First-principles data

Formula  Case  Functional  Remark  Initial-state Bader charge of C (no core hole) [e]  Bader charge on core-ionised C, counting the hole's positive charge [e]  Screening electrons gained by the adsorbate with the core hole (Bader count, which overstates charge transfer)
hydroxyl-covered monoclinic ZrO2(-111) with a bridging OH density of 4.5 × 10¹⁴ cm⁻²  C atom (in C2H5S; bonded to 3 H and C) of reacted EtSH (split into C2H5S (on Zr) and H (on O)), surface coverage 0.75 nm⁻²  r2SCAN on r2SCAN+rVV10 geometries  other products may be lower  -0.01  -1.09  0.15